rock-salt PbTe (Fm-3m), Bi replacing Te, 1 in 16 by RPBE (remark: doubtful) -> substitution energy E_sub 1.54 eV
SnSi5 (P3m1), As substituting for Si (site 2 of 5), 1 in 20 by MACE-MPA-0 (machine-learned potential) -> substitution energy E_sub 0.06 eV
ordered Si₂.₅Ge₁.₅C (Cm), Sn replacing Ge (site 2 of 3), 1 in 9 by PET-MAD-S 1.6 (machine-learned potential) -> substitution energy E_sub 1.41 eV
As₃Hf₂Si (P-4m2), Ge replacing As (8-fold site), 1 in 12 by PET-OMAD-S (machine-learned potential) -> substitution energy E_sub 0.32 eV
ordered Sn₀.₂Si₀.₈C (Cm), N replacing C (site 3 of 5), 1 in 15 by PBEsol -> substitution energy E_sub -1.10 eV
Si₂TaTi (Immm), Ge replacing Si, 1 in 16 by PBE -> substitution energy E_sub 0.26 eV
ordered Zr₀.₂₅Ti₀.₇₅Si₂ (Amm2), Ge replacing Si (next to 2 Si, 4 Ti and 2 Zr), 1 in 24 by PBEsol -> substitution energy E_sub 0.25 eV
MoNbS₄ (Cm), Te replacing S (site 3 of 4), 1 in 24 by r2SCAN+D3(BJ) -> substitution energy E_sub 1.17 eV
MoS₂Se₂W (P-6m2), Fe replacing Mo, 1 in 4 by LAK (remark: doubtful: it includes the strain energy of another functional's geometry) -> substitution energy E_sub 3.44 eV
GePdTi (P31m), Al replacing Ge (next to 3 Pd and 6 Ti), 1 in 9 by PET-OMat-S (machine-learned potential) -> substitution energy E_sub 0.48 eV
Al₂NP (P3m1), Si replacing N (site 1 of 3), 1 in 9 by PBE (remark: doubtful: it includes the strain energy of another functional's geometry) -> substitution energy E_sub 3.17 eV
TiMoP2 (Imm2), Cl substituting for P (next to 4 Mo and 2 Ti), 1 in 18 by PET-OMat-S (machine-learned potential) -> substitution energy E_sub 1.55 eV
costibite CoSSb, Nb replacing Sb, 1 in 8 by PBE (remark: doubtful: it includes the strain energy of another functional's geometry) -> substitution energy E_sub 0.37 eV
Ga7AlN8 (Cm), P substituting for N (site 2 of 6), 1 in 24 by LDA (remark: doubtful: it includes the strain energy of another functional's geometry) -> substitution energy E_sub 2.78 eV
ordered AlP₀.₂₅As₀.₇₅ (Pmm2), S replacing P, under -2.4% of biaxial strain in the (001) plane, 1 in 4 by PBEsol -> substitution energy E_sub 0.28 eV
2H-CSi, N replacing C, 1 in 18 by PET-OMat-S+D3(BJ) (machine-learned potential) -> substitution energy E_sub -1.37 eV
defect chalcopyrite HgGa2Se4 (I-4), Br substituting for Se, 1 in 20 by PBEsol -> substitution energy E_sub 0.61 eV
LiBO2 (P21/c), N substituting for O (4-fold site), 1 in 16 by SCAN (remark: doubtful: it includes the strain energy of another functional's geometry) -> substitution energy E_sub 5.21 eV
ordered Cd₀.₂₅Mg₀.₇₅O (P-4m2), Ga replacing Mg (site 2 of 2), 1 in 12 by r2SCAN -> substitution energy E_sub 2.23 eV
GeSiW (I4mm), Ga replacing Ge, 1 in 9 by r2SCAN -> substitution energy E_sub -0.29 eV
CoO₄Zn₃ (Pm), Al replacing Zn (site 3 of 3), 1 in 12 by PBEsol -> substitution energy E_sub -2.75 eV
CN₂Nb₂W (P3m1), Se replacing C, 1 in 4 by PBEsol (remark: doubtful: it includes the strain energy of another functional's geometry) -> substitution energy E_sub 3.30 eV
Al₂CuPt (P4mm), Ni replacing Pt, 1 in 8 by r2SCAN -> substitution energy E_sub 0.68 eV
BaO₆PbTi₂ (I4mm), vanadium replacing Ti, 1 in 6 by PBEsol -> substitution energy E_sub 2.41 eV